{"formula": "Ag2NiSn", "sg": "#31", "case": "(010) biaxial strain, ε∥ = -2.4%, ε⊥ = 0", "xc": "DFT (PBEsol)", "mean distance to the nearest neighbour [Å]": 2.708, "shortest distance from Ag to its first shell of neighbours [Å]": 2.712, "longest distance from Ag to its first shell of neighbours [Å]": 2.903}
{"formula": "ordered Mg0.5Cd0.5Ga0.5Al1.5O4", "sg": "#160", "case": "cell parameters taken from MgZnGaAl3O8", "xc": "DFT (PBEsol)", "mean distance to the nearest neighbour [Å]": 1.914, "mean distance from the Cd site to its 4 nearest neighbours [Å]": 2.041}
{"formula": "ordered Ru2Sb0.5P0.5", "sg": "#99", "case": "cell parameters taken from Ru4AsP", "xc": "DFT (r2SCAN)", "mean distance to the nearest neighbour [Å]": 2.306, "mean distance from the Sb site to its 9 nearest neighbours [Å]": 2.638}
{"formula": "Sn2SiGe3", "sg": "P3m1", "case": "+1.5% biaxial strain in the (0001) plane, other dimensions held", "xc": "DFT (r2SCAN)", "mean distance to the nearest neighbour [Å]": 2.562, "shortest distance from Sn to its first shell of neighbours [Å]": 2.607, "longest distance from Sn to its first shell of neighbours [Å]": 2.685}
{"formula": "BiSb3Te6", "case": "two-dimensional structure, biaxial strain ε∥ = +3%", "xc": "DFT (PBEsol)", "mean distance to the nearest neighbour [Å]": 3.033, "height between the outermost atoms [Å]": 7.181, "shortest distance from Te to its first shell of neighbours [Å]": 2.961, "longest distance from Te to its first shell of neighbours [Å]": 3.218}
{"formula": "beta-Ge3N4", "case": "(0001) biaxial strain, ε∥ = +2%, ε⊥ = 0", "xc": "DFT (PBE)", "mean distance to the nearest neighbour [Å]": 1.874, "shortest distance from Ge to its first shell of neighbours [Å]": 1.873, "longest distance from Ge to its first shell of neighbours [Å]": 1.894}
{"formula": "PrHg2", "sg": "#191", "case": "[1-100]–[0001] shear strain: +2.4%", "xc": "DFT (PBE)", "remark": "not the ground state", "mean distance to the nearest neighbour [Å]": 3.104, "shortest distance from Pr to its first shell of neighbours [Å]": 3.376, "longest distance from Pr to its first shell of neighbours [Å]": 3.450}
{"formula": "LuNaAsCl", "case": "sheet", "xc": "DFT (PBEsol)", "mean distance to the nearest neighbour [Å]": 2.767, "height between the outermost atoms [Å]": 4.308, "lattice constant a [Å]": 4.106, "mean distance from the Na site to its 3 nearest neighbours [Å]": 2.756}
{"formula": "Zn2ZrTiO6", "sg": "C2/m", "case": "+2% biaxial strain in the (001) plane, other dimensions held", "xc": "DFT (PBE)", "mean distance to the nearest neighbour [Å]": 1.980, "shortest distance from O to its first shell of neighbours [Å]": 1.926, "longest distance from O to its first shell of neighbours [Å]": 2.205}
{"formula": "ZrSe3", "case": "two-dimensional structure, biaxial strain ε∥ = +0.8%", "xc": "DFT (PBEsol)", "mean distance to the nearest neighbour [Å]": 2.551, "height between the outermost atoms [Å]": 6.118, "shortest distance from Zr to its first shell of neighbours [Å]": 2.728, "longest distance from Zr to its first shell of neighbours [Å]": 2.858}
{"formula": "MoTeO6", "sg": "#31", "case": "(010) biaxial strain, ε∥ = +2%, ε⊥ = 0", "xc": "rev-vdW-DF2", "mean distance to the nearest neighbour [Å]": 1.852, "shortest distance from Te to its first shell of neighbours [Å]": 1.828, "longest distance from Te to its first shell of neighbours [Å]": 2.027}
{"formula": "Hf2ZrS2Se4", "case": "sheet, +2.25% uniaxial strain in its plane, at right angles to a shortest lattice vector, other dimensions held", "xc": "DFT (r2SCAN)", "mean distance to the nearest neighbour [Å]": 2.611, "height between the outermost atoms [Å]": 3.117, "shortest distance from S to its first shell of neighbours [Å]": 2.543, "longest distance from S to its first shell of neighbours [Å]": 2.585}
{"formula": "Ru3Co2Ga5", "sg": "#166", "case": "(0001) biaxial strain, ε∥ = +3%, ε⊥ = 0", "xc": "DFT (PBE)", "mean distance to the nearest neighbour [Å]": 2.534, "shortest distance from Co to its first shell of neighbours [Å]": 2.493, "longest distance from Co to its first shell of neighbours [Å]": 3.014}
{"formula": "B3AlP2Sb2", "sg": "#38", "case": "[100]–[010] shear strain: +3.6%", "xc": "DFT (r2SCAN)", "mean distance to the nearest neighbour [Å]": 2.131, "shortest distance from Al to its first shell of neighbours [Å]": 2.302, "longest distance from Al to its first shell of neighbours [Å]": 2.515}
{"formula": "Rb2AgInF6", "sg": "#225", "case": "cell parameters taken from Cs2AgInF6", "xc": "DFT (PBEsol)", "mean distance to the nearest neighbour [Å]": 2.346, "mean distance from the Rb site to its 12 nearest neighbours [Å]": 3.190}
{"formula": "AlTaO4", "sg": "#12", "case": "-2.25% strain along [010], no Poisson relaxation", "xc": "DFT (r2SCAN)", "mean distance to the nearest neighbour [Å]": 1.849, "shortest distance from Ta to its first shell of neighbours [Å]": 1.808, "longest distance from Ta to its first shell of neighbours [Å]": 2.278}